Calculated properties

| Compound | Symmetry | Functional | Result |
|---|---|---|---|
| CsNaHgSe | P4/nmm | r2SCAN+rVV10 | electric field gradient V_zz at Cs 12.1 ×10²¹ V/m²; quadrupole asymmetry parameter for cesium 0.00; abs(C_Q) for Cs 1.01 MHz; highest-frequency Cs NQR line 0.215 MHz; electric field gradient V_zz at Na 0.16 ×10²¹ V/m²; quadrupole asymmetry parameter for sodium 0.00 |
| C18H12MnN2O4 | P-1 | r2SCAN+rVV10 | magnetic moment 0.00 μB/atom |
| Zn9Mn3(PO4)8 | P-1 | HSE06 | calculated VBM–CBM gap 4.41 eV |
| Sr3Ga2SnSi | Imm2 | r²SCAN | ε_2^inter(0.5 eV) 3.1; ε_2^inter(0.75 eV) 4.4; ε_2^inter(1 eV) 11; ε_2^inter(1.25 eV) 11; ε_2^inter(1.5 eV) 10; ε_2^inter(2 eV) 13 |
| MgNiZn4 | Pmma | r²SCAN | small-sphere absorption in water over the 400–700 nm range 11 μm²/μm³; small-sphere absorption in water over the 700–1350 nm range 4.0 μm²/μm³ |
| K4OF2 | Pbam | r²SCAN | energy offset between the first and second valence bands 0.00 eV |
| Y2Co2Ag | P4/mbm | r²SCAN | bare plasma frequency ω_pl 3.02 eV; Fermi velocity v_F (rms) 3.29 ×10⁵ m/s; interconnect figure of merit ρλ 20.4 ×10⁻¹⁶ Ω m²; min. plasma freq. 2.95 eV; ω_p,max 3.14 eV; figure of merit ρλ along the optimal transport axis 19.3 ×10⁻¹⁶ Ω m² |
| Ni5PdTe12 | C2/m | r2SCAN+rVV10 | average Bader charge of Ni 0.08 e; average Bader charge of Pd -0.19 e; average Bader charge of Te -0.02 e |